## Li2CrF6 (space group P42/mnm)
r2SCAN+U results
remark: the magnetic order is undecided
largest atomic magnetic moment: 1.64 μ_B
magnetization: 0.25 T
E(lowest non-FM order) − E(FM): 1 meV per magnetic atom

## ZnHf2N(011) surface (space group Cmcm)
r2SCAN results
work function φ: 3.77 eV

## Ba4P (space group R-3m)
r2SCAN results
net magnetic moment μ: 0.21 μ_B/atom

## AlMn2B4 (space group Immm)
r2SCAN results
net magnetic moment μ: 0.00 μ_B/atom

## Ti5ON4 (space group I4/m)
r2SCAN results
phonon-limited resistivity at room temperature along the most conductive direction (r2SCAN): 18.80 uOhm cm
r2SCAN electrical resistivity anisotropy ratio (max/min): 2.05
Ziman resistivity ρ_e-ph at T = 77 K (r²SCAN): 2.30 uOhm cm
phonon-limited (1/ρ)(dρ/dT) at room temperature from r2SCAN: 0.420 % per K
Drude relaxation time at room temperature (r2SCAN): 5.1 fs
unscreened plasma frequency ω_p from the r²SCAN functional: 5.81 eV

## Ni5CaSi2(102) surface (space group I4/mmm), no spin
r2SCAN results
surface energy per unit area: 1.31 J m⁻²

## In2AgAsTe2 (space group I-4m2)
r2SCAN+rVV10 results
κ_L along a at room temperature (BTE, r2SCAN): 2.30 W/mK
κ_lat,b (300 K, BTE, r2SCAN): 2.30 W/mK
lattice thermal conductivity along [001] at room temperature obtained by solving the BTE with r2SCAN force constants: 1.26 W/mK
phonon MFP at 50% of cumulative κ_L at room temperature from the Boltzmann transport equation with r2SCAN: 19.2 nm
isotopically pure average lattice thermal conductivity at room temperature (r2SCAN, BTE): 1.96 W/mK
four-phonon scattering fraction for heat-carrying modes at room temperature from the Boltzmann transport equation with r2SCAN: 30.2 %

## InNb5(100) surface (space group Cmmm)
r2SCAN results
work function φ: 4.65 eV

## ScKGe2O6 (space group C2/c)
r2SCAN with independent particles and HSE06's gap, at long wavelengths results
long-wavelength birefringence in the independent-particle approximation: 0.049
long-wavelength refractive index (IPA): 1.76

## ZnHg2S3 (space group Cmc21)
phonons at Γ and the response to a field (r2SCAN) results
ε_s (AMSET input): 15.6
effective polar optical phonon energy: 25 meV

## Pd2BaS4 (space group P21/m)
r2SCAN+rVV10 results
net magnetic moment μ: 0.00 μ_B/atom

## Os2Ge3 (space group Pbcn)
r2SCAN results
B_0: 210 GPa

## SnCdAsP (space group I212121), element: Sn
a learned potential, harmonic, on a structure that the potential relaxed and DFT didn't results
lowest Γ-point optical phonon frequency from a machine-learned potential (negative if imaginary): 50 1/cm
highest Γ-point phonon frequency without LO-TO splitting (machine-learning potential): 338 1/cm
lowest phonon frequency at cell-doubling wavevectors from a machine-learning potential (negative if imaginary): 42 1/cm
frequency of the most unstable phonon mode with a machine-learned interatomic potential (negative, or 0 if all modes are stable): 0 1/cm
phonon ω_max (MLIP): 347 1/cm
⟨ω_ph⟩ (ML potential): 176 1/cm

## VHfSi (space group P4/nmm)
r2SCAN, harmonic results
minimum optical phonon frequency at q = 0 (r2SCAN, imaginary given as negative): 116 1/cm
highest optical phonon frequency at the Gamma point calculated with r2SCAN without LO/TO splitting: 395 1/cm
lowest cell-doubling phonon frequency (r2SCAN, negative if imaginary): 79 1/cm
max. imag. phonon freq. (r2SCAN, listed as negative, 0 if none): 0 1/cm
highest r2SCAN phonon frequency: 396 1/cm
average phonon frequency (r2SCAN): 245 1/cm

## InCu3 (space group Pmmn)
r2SCAN results
formation enthalpy: -0.01 eV atom⁻¹

## AlInTe3(010) surface (space group Cc)
r2SCAN results
IP: 5.23 eV

## CaGe3Se4 (space group R3m)
HSEsol results
net magnetic moment μ: 0.00 μ_B/atom

## NdCsO2 (space group P63/mmc)
r2SCAN results
ρ: 6.34 g/cc
E_compound − E_competing phases: -66 meV/atom
expt.: NdCsO2 (β-RbScO2 type, P-6m2): density = 6.28 g/cm³ (powder)

## Ti4LaSe8 (space group R-3m)
r2SCAN, quasi-harmonic to first order results
r²SCAN orientation-averaged coefficient of linear thermal expansion at room temperature: 15.9 10⁻⁶/K
mean α_L (r²SCAN, 300–1000 K): 16.3 10⁻⁶/K
average Grüneisen parameter at room temperature (r2SCAN): 1.295
constant-volume thermal pressure coefficient at room temperature from the r2SCAN functional: 2.06 MPa/K

## FeTlF6 (space group R-3)
harmonic phonons (r2SCAN, with PBEsol+U's Born charges) results
Tl-sublattice mean force constant at the r2SCAN level: 277 N/m
r2SCAN rms vibrational amplitude of Tl per Cartesian direction at 298 K: 0.1085 Å
lowest phonon frequency ω_min across Γ (acoustic modes excluded) and the cell-doubling q-points from r2SCAN: 38 1/cm

## AlI3O9 (space group P63)
r2SCAN, static, by perturbation theory results
maximum static SHG coefficient for parallel polarizations: 12.16 pm/V
powder average of the second-order non-linear coefficient d at zero frequency: 10.171 pm/V

## Al2EuS4 (space group Cccm)
r2SCAN results
formation enthalpy: -1.66 eV atom⁻¹

## FeCoSi (space group Pnma), (210) surface
r2SCAN results
surface energy per unit area: 1.83 J m⁻²

## CoMn2B2(201) surface (space group P4/mbm)
r2SCAN results
surface energy per unit area: 2.65 J m⁻²

## Zn2SrAs2 (space group P-3m1)
r2SCAN results
net magnetic moment μ: 0.00 μ_B/atom

## Zn9Ni4La11 (space group Cmmm)
r2SCAN+rVV10 results
computed bandgap energy: 0.00 eV

## CuZr3O (space group Cmcm)
r2SCAN results
shear modulus μ: 69 GPa
Young's modulus: 180 GPa

## Hf2ZrN4 (space group Cmcm)
r2SCAN with independent particles and HSE06's gap, where absorption reaches 1 per μm results
remark: by direct transitions alone, 0.82 eV above the indirect gap
photon energy at α = 1 × 10⁴ cm⁻¹: 1.58 eV

## Ta2AlO6 (space group P42/mnm)
r2SCANh results
computed minimum direct band gap: 1.49 eV
ρ: 8.42 g/cc
E_compound − E_competing phases: 33 meV/atom

## Zn2HgTe3(22-1) surface (space group Cc)
r2SCAN results
surface energy per unit area: 0.33 J m⁻²

## AlScCO (space group P63mc)
AMSET without the carriers' screening of phonons (r2SCAN's bands fitted to HSE06's, with spin-orbit coupling) results
n-type carrier mobility at 900 K computed with AMSET: 9 cm²/Vs
n-type PF_max at 900 K calculated with AMSET: 24.8 μW/(cm K²)
AMSET thermopower at n = 10¹⁹ cm⁻³ and T = 900 K: -506 uV/K
ZT at optimal n-type doping (T = 900 K, assumed κ_L): 1.09
electron drift mobility along the second-best axis at T = 900 K from AMSET: 13 cm²/Vs
electron POP scattering rate at 900 K (undoped crystal): 270.2 per ps

## Al8CoTi2(113) surface (space group P4/mmm), no spin
r2SCAN results
work function φ: 4.57 eV